DFT results

* GaAlS₃, ultrathin sheet: GGA-PBEsol ionization potential 6.75 eV
* tetragonal ordered Mg₀.₂Cd₀.₈S₀.₆Te₀.₄ (1 0 0) surface (I4̄m2), 6.5 Å thick: HSE12s ionization potential 5.76 eV
* monoclinic ScBiS₂ (0 1 0) surface (C2/c), 7.3 Å thick: HSE ionization potential 4.28 eV
* YScInN3 (Pmmn), (010) surface, 4.7 Å film: HSE ionization potential 4.27 eV
* BiSF, ultrathin sheet: r²SCAN (remark: doubtful) ionization potential 7.31 eV
* K2VCl3F (Immm), (010) surface, 12.2 Å film: LDA+U (remark: not the ground state) ionization potential 3.66 eV
* AgCl (P42/mnm), (110) surface, 17.5 Å film: HISS (remark: doubtful: the cells may differ in a second way, such as a distortion that only some of them made, so their differences needn't come from the stated change) ionization potential 7.85 eV [observed: AgCl (Fm-3m): ionisation energy = 6 eV (photoemission threshold)]
* Ga4BAs4Sb (R3m), (11-20) surface, 3.9 Å film: BEEF-vdW ionization potential 5.48 eV
* HgGaTeI, ultrathin sheet: HSE03 (remark: doubtful) ionization potential 5.90 eV
* rhombohedral HgPbO₃ (112̄0) surface (R3̄), 5.8 Å thick: MS1 ionization potential 7.00 eV
* orthorhombic NaP (0 0 1) surface (P2₁2₁2₁), 15.1 Å thick: GGA-PBEsol ionization potential 2.60 eV
* β-OsP₄ (0 0 1) surface (P1̄), 18.7 Å thick: LDA ionization potential 5.36 eV
* monoclinic ordered SnS₀.₅Se₁.₅ (P2/m), ultrathin sheet, number of layers: 2: r2SCAN+D3(BJ) ionization potential 6.34 eV
* monoclinic Bi₃AsSe₃ (0 1 0) surface (P2₁/m), 8.4 Å thick: HSE ionization potential 5.29 eV
* monoclinic PbCd₃S₄ (0 1 0) surface (Cm), 10.5 Å thick: HISS+SOC ionization potential 5.99 eV
* cubic NaBaHgBi (1 1 0) surface (F4̄3m), 14.1 Å thick: PBEsol+D3(BJ) ionization potential 3.47 eV
* hexagonal RbNiBr₃ (101̄0) surface (P6₃/mmc), 12.5 Å thick: r2SCAN+rVV10 (remark: not the ground state) ionization potential 5.38 eV
* orthorhombic SnS (0 1 0) surface (P2₁2₁2₁), 8.9 Å thick: HISS ionization potential 5.33 eV [observed: SnS (Pnma): ionisation energy = 4.71 eV (single crystal, 300 K, XPS)]
* tetragonal Rb₂NiH₄ (1 0 0) surface (I4/mmm), 5.9 Å thick: GGA-PBEsol ionization potential 3.16 eV
* orthorhombic SrZnOTe (1 0 0) surface (Cmc2₁), 8.5 Å thick: GGA-PBEsol ionization potential 4.90 eV
* V2Cr2GaSe8 (Imm2), (110) surface, 15.1 Å film: r2SCAN+rVV10 ionization potential 5.41 eV
* monoclinic Ga₃SeS₂ (Cm), ultrathin sheet, number of layers: 2: HISS (remark: doubtful) ionization potential 6.39 eV
* orthorhombic Ca₂GeP₂ (1 0 0) surface (Cmc2₁), 3.8 Å thick: WC ionization potential 2.35 eV
* rhombohedral Cs₂K₂CdP₂ (112̄0) surface (R3̄m), 14.4 Å thick: r²SCAN ionization potential 2.64 eV
* Hf2ZrSe6, sheet: HSE ionization potential 6.15 eV
* monoclinic ordered Ge₀.₄Si₀.₆ (0 0 1) surface (C2/c), 6.2 Å layer with hydrogen surface passivation: HSE ionization potential 5.53 eV
* trigonal NaLiCuF₆ (112̄0) surface (P312), 7.5 Å thick: HSE03 (remark: doubtful: this k-mesh is coarse for a metal) ionization potential 8.92 eV
* orthorhombic Pb₄CdS₅ (1 0 0) surface (Immm), 8.2 Å thick: vdW-DF2 (remark: doubtful: the cells may differ in a second way, such as a distortion that only some of them made, so their differences needn't come from the stated change) ionization potential 5.09 eV
* trigonal ScTlGeBr₆ (112̄0) surface (P312), 3.5 Å thick: HISS+SOC ionization potential 7.43 eV
* monoclinic ScBiO₃ (0 0 1) surface (P2₁/c), 7.5 Å thick: HSE ionization potential 6.43 eV
* CdHg4Te5 (Imm2), (100) surface, 9.2 Å film: HISS (remark: doubtful: the cells may differ in a second way, such as a distortion that only some of them made, so their differences needn't come from the stated change) ionization potential 5.66 eV
* monoclinic MgSnSi₂O₆ (0 0 1) surface (C2/c), 10.3 Å thick: HSE ionization potential 6.37 eV